According to r²SCAN+rVV10 with HSE06 band edges, the tin(100)–aluminum nitride (11−20) (wurtzite type) interface has a ΦBn of 2.70 eV.
According to DFT (r2SCAN), VIr on 6H-SiC(000-1) has an interfacial energy per unit area (γ_int) of 1.39 J m-2.
At the r²SCAN+rVV10 with HSE06 band edges level, I4/mmm HfH2(101) on P4mm BaTiO3(100) (remark: this method failed a lab check: a barrier's change between two metals on one substrate) shows a ΦBn of 0.03 eV and a ΦBp of 3.26 eV.
At the r²SCAN with HSE06 band edges level, the crystalline Ni3W/amorphous zirconia interface, with 4.5 interfacial O atoms per nm² (remark: a learned potential made the glass; doubtful) shows a ΦBp of 3.213 eV.
At the r²SCAN with HSE06 band edges level, TiB on β-Ga2O3(001) (remark: this method failed its lab check) shows a ΦBn of -0.13 eV and a ΦBp of 4.32 eV.
According to hybrid DFT (HSE06), TiSi(101) film on Si(001) substrate, Pd on the Ti site at the interface (2D concentration of 1.69×10¹⁴ atoms per cm²) (remark: another sort of site lies lower; a lone dopant may differ; an idealized interface; the same calculation in r2SCAN failed its lab check) has an n-type SBH of 0.60 eV and a hole barrier height of 0.56 eV.
At the r²SCAN+rVV10 level, a cubic zinc sulfide (100)/bismuth dioxide (100) stack shows a work of interfacial separation of 1.24 J m-2, a closest atomic contact across the interface of 1.96 Å and an interfacial dipole energy of 1.52 eV.
According to r²SCAN+rVV10, an orthorhombic strontium zirconate (010)/cubic cadmium selenide (110) stack has a work of interfacial separation of 0.60 J m-2, a closest atomic contact across the interface of 2.22 Å and an interfacial dipole energy of -1.31 eV.